First-principles data

Pt$_2$CoAl$_3$ (No. 123); HSE06; volume: 13 Å³ per atom
PbSi3C3Sn (Pm); r2SCAN; volume: 16 Å³ per atom